DFT results

At the r2SCAN level, face-centered cubic Th shows a mean Bader atomic volume of thorium of 32.0 Å3. According to r2SCAN, Au2InSb (P-6m2, no. 187) has a mean Bader atomic volume of gold of 23.3 Å3, a mean Bader atomic volume of indium of 20.0 Å3 and a mean Bader atomic volume of antimony of 25.0 Å3. According to r2SCAN, B2Rh5 (C2/c, no. 15) has a mean Bader atomic volume of rhodium of 13.8 Å3 and a mean Bader atomic volume of boron of 6.4 Å3. According to r²SCAN+U, ZnMn2(PO4)2·H2O (P21/c, no. 14) has a mean Bader atomic volume of zinc of 10.4 Å3, a mean Bader atomic volume of manganese of 10.3 Å3, a mean Bader atomic volume of hydrogen of 1.7 Å3, a mean Bader atomic volume of phosphorus of 2.8 Å3 and a mean Bader atomic volume of oxygen of 14.8 Å3. At the r2SCAN level, PrP3O9·3H2O (P-6) shows a mean Bader atomic volume of praseodymium of 16.3 Å3, a mean Bader atomic volume of hydrogen of 2.1 Å3, a mean Bader atomic volume of phosphorus of 2.9 Å3 and a mean Bader atomic volume of oxygen of 16.1 Å3. According to r2SCAN, FePV (Pnma, no. 62) has a mean Bader atomic volume of vanadium of 9.3 Å3, a mean Bader atomic volume of iron of 10.2 Å3 and a mean Bader atomic volume of phosphorus of 14.3 Å3. According to r²SCAN+U, CaMn2O12Sr3Ti2 (Cmm2, no. 35) has a mean Bader atomic volume of strontium of 15.0 Å3, a mean Bader atomic volume of calcium of 12.0 Å3, a mean Bader atomic volume of manganese of 6.5 Å3, a mean Bader atomic volume of titanium of 6.5 Å3 and a mean Bader atomic volume of oxygen of 12.0 Å3. At the r²SCAN+U level, K3Na3NiF8 (R-3m) shows a mean Bader atomic volume of potassium of 18.3 Å3, a mean Bader atomic volume of sodium of 8.4 Å3, a mean Bader atomic volume of nickel of 9.0 Å3 and a mean Bader atomic volume of fluorine of 16.3 Å3. According to r2SCAN, Na2SrSn4 (C2/c) has a mean Bader atomic volume of sodium of 11.1 Å3, a mean Bader atomic volume of strontium of 21.8 Å3 and a mean Bader atomic volume of tin of 42.0 Å3. According to r2SCAN, Cu4Si4Sr3 (Immm, no. 71) has a mean Bader atomic volume of strontium of 18.3 Å3, a mean Bader atomic volume of copper of 18.0 Å3 and a mean Bader atomic volume of silicon of 23.1 Å3. According to r2SCAN, Zr2NbCu (P4/mmm) has a mean Bader atomic volume of zirconium of 16.7 Å3, a mean Bader atomic volume of niobium of 21.9 Å3 and a mean Bader atomic volume of copper of 19.7 Å3. According to r2SCAN, Cu8SiZn3 (P1, no. 1) has a mean Bader atomic volume of copper of 11.9 Å3, a mean Bader atomic volume of zinc of 11.7 Å3 and a mean Bader atomic volume of silicon of 13.8 Å3. According to r2SCAN, HfIr6Y5 (Cmmm, no. 65) has a mean Bader atomic volume of yttrium of 13.5 Å3, a mean Bader atomic volume of hafnium of 12.9 Å3 and a mean Bader atomic volume of iridium of 25.6 Å3. At the r2SCAN level, In2O5Sr2 (C2/m, no. 12) shows a mean Bader atomic volume of strontium of 16.4 Å3, a mean Bader atomic volume of indium of 12.6 Å3 and a mean Bader atomic volume of oxygen of 15.0 Å3. At the r²SCAN+rVV10 level, BaLaSe2 (P63/mmc, no. 194) shows a mean Bader atomic volume of barium of 29.2 Å3, a mean Bader atomic volume of lanthanum of 23.6 Å3 and a mean Bader atomic volume of selenium of 36.4 Å3. At the r2SCAN level, La6CO3N2 (C2/m) shows a mean Bader atomic volume of lanthanum of 20.6 Å3, a mean Bader atomic volume of carbon of 18.7 Å3, a mean Bader atomic volume of oxygen of 14.6 Å3 and a mean Bader atomic volume of nitrogen of 16.5 Å3.